[B3LYP-D4/C-PCM] fifth transition state in the aqueous cleavage of the Si-N bond of Si(NH2)F2-NH2 (a cluster model of silicon nitride) by HF, 3 further explicit waters, etchant at 1 mol/L, associative path; at this point: Si-N breaks: silicon–nitrogen separation along the bond to the leaving group = 3.015 Å, absolute value of the imaginary frequency = 127 cm-1
[a mean-field microkinetic model on optB88-vdW//rev-vdW-DF2 (worse than guessing on published processes)] thermal CoAl ALD (substrate: Al/Co-terminated CoAl(110), first pulse: Co2(CO)8, second pulse: Al(CH3CH(CH2)CH3)3), doses: 10 Pa for 2 s then 100 Pa for 10 s, with 5 s purges (remark: this model missed its lab check; growth from the precursor alone may be false; the model has no sink for the precursor's carbon, so any that stays limits growth; unlimited, CVD-like growth from an endless supply of gas, off the film's composition, with solid C favoured; may be a numerical spike): net Al growth per cycle at 200 °C = 0.021 atoms/nm², net Co growth per cycle at 200 °C = 790 atoms/nm²
[PBEsol + Boltzmann transport with a constant mean free path] Pt3Lu5 (space group P63/mcm, #193), crystal structure from r2SCAN (remark: the same calculation in r2SCAN missed its lab check): apparent Hall density at T = 295 K based on the magnitude of the average R_H = 8.36 ×10²² cm⁻³, μ_H/λ at 295 K (mean free path λ in nm) = 0.392 cm2/V·s
[RPBE] N at the asymmetric 52.2° grain boundary (3 -4 0)/(2 -11 10) (Σ75) in fcc Cu, lowest arrangement found, 4.17 solute atoms per nm² (remark: not checked against measurements; the solute changed the boundary's structure): segregation energy from its most stable site in bulk Cu, mean per solute atom (negative if bound) = -0.62 eV
[r2SCAN+rVV10//rev-vdW-DF2] CH3OH* dissociation to CH2OH* and H* on the PhEt-covered Mo(110) surface (1.7 PhEt/nm²), 1.75 nm² cell, PhEt: ethylbenzene (remark: not checked against measurements; the search may have missed a lower arrangement of the layer): energy of reaction with all species adsorbed separately = -0.75 eV
[r²SCAN] Zr (space group P63/mmc, #194), As solute atom at an Zr lattice site near the I2 SF on (0001) (remark: not checked against measurements): ΔE_seg (site adjacent to the fault plane, nearest position, negative = segregation favored) = -0.492 eV
[r²SCAN] cubic diamond (C), hydrogen interstitial next to a native carbon interstitial, charge +1, Cs symmetry, local vibrational mode: the 6th highest of 6 found about its light atoms, an asymmetric C-C-C stretch: E_kin(atom)/E_kin(mode) for one C at 1.44 Å from the defect C = 0.39, kinetic energy distribution (KED) fraction for the C atom in the defect = 0.32, E_kin(atom)/E_kin(mode) for one C at 1.46 Å from the defect C = 0.09, kinetic energy distribution (KED) fraction for the H atom in the defect = 0.03, angle between ⟨110⟩ and the displacement of the defect C atom = 7 degrees
[ωB97X-D3(BJ)] gaseous AlMeBr2⁻, doublet, anion of: dibromo(methyl)aluminium: zero-point vibrational energy = 1.017 eV, smallest harmonic wavenumber = 84 cm-1, highest harmonic vibrational frequency = 3110 cm-1
[r2SCAN+rVV10] HfCl4 adsorption on clean Ia-3 Y2O3(111), molecular adsorbate, areal density 0.52 nm⁻² (remark: at best metastable, as a reacted form is lower in r2SCAN+rVV10): distortion energy of the surface on adsorption = 1.66 eV, adsorbate distortion energy = 2.56 eV, interaction energy of the deformed adsorbate and surface = -8.09 eV, ΔE_c,nl on adsorption (nonlocal dispersion term) = -0.51 eV, zero-point energy change upon adsorption (ΔZPE) = 0.02 eV, highest harmonic vibrational frequency of the adsorbate = 384 cm-1
[CCSD(T)//ωB97X-D3(BJ)] gas-phase dissociative electron attachment e⁻ + Mo(CO)(CNMe) → Mo(CNMe)⁻ + CO, CNMe: methyl isocyanide (remark: not checked against measurements; some of this molecule's thresholds have a large triples correction; a ground state's spin is unsure): thermochemical threshold E_th(0 K) = 0.53 eV
[HSE06-D3(BJ)//r2SCAN+rVV10] fluorinated β-Ga2O3(010), with 11.6 F per nm², ligand transfer F* + SiHCl(CH3)2 → H* + SiFCl(CH3)2, which hands H to a top Ga atom (originally bonded to 3 F and 2 O), 1.37 nm² cell (remark: r2SCAN+rVV10 missed its lab check on barriers; the surface is metastable, as it has a lower form): activation energy from the adsorbed state = 0.46 eV, transition-state energy relative to the separated reactants = -0.54 eV, barrier for the reverse step, starting from the adsorbed products = 0.98 eV, E_a,overall (largest rise from any state to a later one, incl. desorption) = 0.93 eV
[r²SCAN] In-Ga-Zn oxide (amorphous, 10:1:1 metal atomic ratio), O atom (bonded to 3 In and 1 Zn; 2.47 Å from the defect) at an O vacancy holding one H (charge -1; as H on metal; the missing O was bonded to 3 In and 1 Zn; nearest metals In at 1.7 Å, In at 2.0 Å, In at 2.3 Å, In at 3.5 Å and In at 3.9 Å) (remark: not checked against measurements; a learned potential made the glass; it may ionize in a larger cell; metals trap two of the electrons, and in HSE06 such forms are almost never as stable as charge +1; without the cell's charged background, about 0.2 eV higher per unit of positive charge; with the core hole its sign may differ): O 1s BE shift (initial state only) vs. mean O BE of the defect-free film = -0.32 eV, change in the atom's initial-state O 1s binding energy on introducing the defect = -0.04 eV
[HSE06 on r2SCAN geometries] amorphous Ga-Zn-O with Ga:Zn = 2:1, O atom (bonded to 3 Ga; 2.77 Å from the defect) at an O vacancy holding one H (charge -1; as H on metal; the missing O was bonded to 2 Ga and 1 Zn; nearest metals Ga at 1.3 Å, Ga at 2.0 Å, Zn at 2.1 Å, Ga at 3.1 Å and Ga at 3.3 Å) (remark: such values missed their lab check; a learned potential made the glass; metals trap two of the electrons, and in HSE06 such forms are almost never as stable as charge +1): ¹⁷O quadrupole coupling C_Q (eQV_zz/h) = 6.52 MHz
[r2SCAN+rVV10//rev-vdW-DF2] solid Sc(C5Me5)(C4H14NSi2)2 (C4H14NSi2 has SMILES C[SiH](C)[N-][SiH](C)C), molecular solid with P-1 symmetry, 2-formula-unit primitive cell, idealized ordered version of a disordered crystal (remark: the same calculation in rev-vdW-DF2 missed its lab check on differences between like compounds): magnitude of the static lattice energy (vibrations neglected) = 136.4 kJ/mol, molar enthalpy of sublimation at T = 298 K, taken as the electronic sublimation energy minus 2RT = 131.4 kJ/mol
[ωB97M-V without VV10//ωB97X-D3(BJ)] gaseous ZrCl(NH2)3, name: triamidochlorozirconium (remark: not checked against measurements): rotationally averaged electronic polarisability in the static limit = 12.7 Å³
[harmonic transition-state theory on optB88-vdW//rev-vdW-DF2] the reaction BH3* → BH2* + H* on Ru(10-11) (remark: the same calculation in rev-vdW-DF2 missed its lab check on barriers): log10 of the forward rate constant in s⁻¹ at 200 °C = 11.9, log10 of the forward rate constant in s⁻¹ at 300 °C = 12.2, log10 of the forward rate constant in s⁻¹ at 400 °C = 12.5, base-10 logarithm of the per-site reverse rate constant in s⁻¹ at 300 °C and unit coverages = 8.7, base-10 logarithm of the reactive sticking coefficient at 300 °C = 0.0